formula & space group & system & theory & remark & surface energy [J/m^2] \\
\hline
RuCo2Ag & P3m1 & (11-20) surface, 6.6 Å film & DFT-PBEsol & - & 2.2 \\
MgSc$_2$Ir(110) slab & P4/mmm & 4.4 Å film & DFT-PBEsol & - & 1.2 \\
Ni$_2$AuCu(110) slab & P4mm & 5.7 Å film & DFT-HSE06 & doubtful: it includes the strain energy of another functional's geometry & 0.9 \\
Ti5Ru4Al & P4/mmm & (110) surface, 4.3 Å film & HSEsol & doubtful: it includes the strain energy of another functional's geometry & 2.6 \\
Mg$_3$Hf$_2$(11$\bar{2}$0) slab & R$\bar{3}$m & 6.3 Å film & DFT-r2SCAN & - & 1.3 \\
Sr$_2$AlBiO$_6$(100) slab & I4/m & 11.1 Å film & DFT-r2SCAN & - & 1.3 \\
Sc$_6$TeO$_{12}$(11$\bar{2}$0) slab & R$\bar{3}$ & 9.2 Å film & DFT-r2SCAN & - & 1.4 \\
ReCr$_2$O$_6$(101) slab & P4$_2$/mnm & 8.0 Å film & r2SCAN+rVV10 & doubtful: it includes the strain energy of another functional's geometry & 1.9 \\